Calculated properties

According to optB86b-vdW, an atomically thin sheet of SnTe₂Zn [P6₃mc, hexagonal] (3 layers) (remark: doubtful: so small a gap may close between the k-points) has a theoretical band gap of 0.04 eV.